DFT results

Task: estimate the r2SCAN+rVV10 with HSE06 band edges result for indium replacing cadmium (In_Cd) in CdZnTe2 (No. 8) (Wyckoff site 2a, (x, y, z) = (0, 0, 0), atomic chemical potentials minimizing the defect formation energy) (remark: further charges may be stable).
Answer: formation energy in the +1 charge state with the Fermi level at the valence band maximum -0.69 eV and formation energy in the -1 charge state with the Fermi level at the valence band maximum 2.51 eV